Simulation summary

[r2SCANh] SrHgAs2O7 (P-1), Ag-on-Hg substitution (AgHg), substituted fraction x = 1/4 (remark: doubtful): calculated largest energy gap near the Fermi level = 1.769 eV
[PBEsol] WSnF5 (C2/c): ΔEf = -1.92 eV/atom
[r2SCAN] ScFe4Ga4Al4 (I4/mmm): density of states N(E) averaged over approximately EF ± 0.4 eV = 0.469 states/eV per atom, spin polarisation of the electronic states near the Fermi level = -30.66 %, largest atomic spin magnetic moment = 2.090 μ_B
[PBEsol] SrAuZn3 (I4mm): volume per atom = 20.1 Å^3/atom
[PBEsol] Co4CuSe8 (F-43m): K0 = 69 GPa
[vdW-DF2] Ir3Pt (100) surface (I4/mmm), 7.7 Å thick: work function = 5.61 eV
[PET-OMat-S (machine-learned potential)] RuI3 (P-31m), neutral vacant I site (VI), 24-atom supercell, I-rich conditions (remark: doubtful: it includes the strain energy of another functional's geometry): defect formation energy = 1.82 eV
[HSEsol] La2AuGa7 (P-4m2): density of states N(E) averaged over approximately EF ± 0.4 eV = 0.226 states/eV per atom
[SOGGA] Nb2Ru (I4/mmm), neutral Nb vacancy, 27-atom cell, Ru-rich (remark: doubtful: it includes the strain energy of another functional's geometry): defect formation energy = 2.32 eV
[r2SCAN] Pd5AuIn4 (P4/mmm), neutral Au vacancy, 40-atom cell: average nearest-neighbor outward relaxation at the defect site = -0.043 Å, largest displacement of a host atom = 0.075 Å
[r2SCAN] In3GaP4 (P-4m2): lattice parameter a = 4.089 Å, unit cell dimension c = 11.63 Å
[r2SCAN] ZrCuSiAs-type LaZnAsO (P4/nmm), Hg substituting for Zn, 1 in 8: lattice parameter a = 4.110 Å, unit cell dimension c = 9.130 Å, ⟨d⟩ from the doped site to its 8 NNs = 2.816 Å, ΔV/V (per-atom volumes) = 1.240 %
[r2SCAN+rVV10] ScGaAl8N10 (C2/m) (remark: doubtful: it includes the strain energy of another functional's geometry): E_mix (ref. GaAl4N5 and ScAl4N5, both Immm) = -6.179 meV/atom
[BEEF-vdW] CaLa, (110)-cut slab, film thickness ~10 Å, {100}-oriented with respect to the parent cubic axes: density of states N(E) averaged over approximately EF ± 0.2 eV = 1.600 states/eV per atom
[HSE03] Rh8Ni (110) surface (I4/mmm), 22.5 Å thick: density of states N(E) averaged over approximately EF ± 0.2 eV = 1.222 states/eV per atom
[r2SCAN] Mg2Zr2Ti (110) surface (I4/mmm), 6.4 Å thick: density of states N(E) averaged over approximately EF ± 0.2 eV = 1.280 states/eV per atom